Simulation summary

tetragonal Cs<sub>2</sub>ReClF<sub>5</sub> in I4mm by r2SCAN shifted to the HSE06 gap -> photon energy hν at the 1 per micron onset of direct absorption 4.04 eV, calculated absorption edge offset above E<sub>g</sub> 0.14 eV, photon energy hν at the 10 per micron onset of direct absorption 6.53 eV, direct absorption coefficient at 589 nm 0.00 per μm, photovoltaic efficiency limit of a 0.5 μm film from direct optical transitions 0.0 %
Sc4Pt2Cu3 in P-3m1 by DFT-r2SCAN -> bandwidth of hyperbolic dispersion 0.00 eV, avg. Im ε<sub>inter</sub> for λ from 800 to 2500 nm 46
Na₂Pb₃UTe₆ (sodium lead uranium telluride) in C2/m, monoclinic by r2SCAN+rVV10 shifted to the HSE06 gap -> real part of the refractive index at 589 nm with the electric field 15° off the a axis 3.56, refractive index along the b axis at 589 nm 3.60, n at 589 nm along the indicatrix axis 34° from the crystallographic c axis 3.84
tetragonal ordered LiBr<sub>0.5</sub>Cl<sub>0.5</sub> in P-4m2 by r2SCAN + spin-orbit coupling -> spin-orbit split-off energy 0.41 eV, valence-band spin splitting Δ<sub>v</sub> 0.00 meV, spin-orbit-induced spin splitting in the conduction band 0.00 meV